r2SCAN on HSE06 geometries run on 4H-SiC, aluminum-vacancy pair (Al(Si)–V(C)), 4H polytype, charge 0, spin 1/2, on the hexagonal site of C and the quasi-cubic site of Si, about Cs symmetry, nucleus: C with 4 Si at 1.87 to 1.89 Å, 4.88 Å from the atom with the most spin, mean of 2 alike (remark: in a test radical the isotropic part was over 25% off the all-electron value) finished: isotropic ¹³C hyperfine coupling constant = 22.8 MHz, dipolar ¹³C hyperfine coupling constant T (A∥ = a_iso + 2T) = 2.69 MHz